Simulation summary

| formula | space group | method | result | measured |
|---|---|---|---|---|
| Zr3TiN4 | R-3m | r2SCAN, from the optical spectrum | plasma energy of the free electrons 7.05 eV | - |
| berndtite (SnS₂) | P-3m1, No. 164 | HSE06 hybrid DFT | calculated least direct gap 2.74 eV | smallest direct gap 2.88 eV (CdI2 type (C6), direct transition, optical absorption) |
| orthorhombic ZnGeAsP | I2₁2₁2₁, No. 24 | HSE06 hybrid DFT | volume 21.4 Å³ per atom | - |
| trigonal TiTa₆Nb₂ | P-3m1, No. 164 | r2SCAN meta-GGA | formation energy 0.02 eV per atom | - |
| Ra4Ir2O9 | P-3m1 | phonons alone in PBEsol, with the spins held in order, at 300 K | phonon-limited mean free path of electrons at 300 K 3.8 nm; phonon-limited resistivity at 300 K 106.01 μΩ cm | - |
| rhombohedral Y₂GeI₂ | R-3m, No. 166 | HSE06 hybrid DFT | mobility of electrons along the channel 138 cm²/(V s); rate at which polar phonons scatter the channel's electrons 52.5 per ps | - |
| rhombohedral SbSiTe₃ | R-3, No. 148 | HSE06+D3 | formation energy -0.12 eV per atom | - |
| hexagonal Bi₂Ge₃O₉ | P6₃/m, No. 176 | derived from AMSET without the carriers' screening of phonons (r2SCAN's bands fitted to HSE06's, with spin-orbit coupling), and from the phonons' Boltzmann equation (r2SCAN) | peak figure of merit with holes at 600 K for the lattice scaled from 300 K 0.136 | - |